## Ti4MnRh3 in P4/mmm
r2SCAN+SOC results
remark: doubtful: the cells may differ in a second way, such as a distortion that only some of them made, so their differences needn't come from the stated change
D(E) averaged from about 0.4 eV below to about 0.4 eV above E_F: 0.822 states/eV per atom

## LaCu6In6 in C2/m, Mn substituting for Cu (site 1 of 2), 1 in 12
DFT-PBEsol results
D(E) averaged from about 0.4 eV below to about 0.4 eV above E_F: 0.347 states/eV per atom
DOS spin polarization near E_F: -19.08 %
total magnetic moment per cell: 3.564 μ_B
largest single-site spin moment (m_max): 3.514 μ_B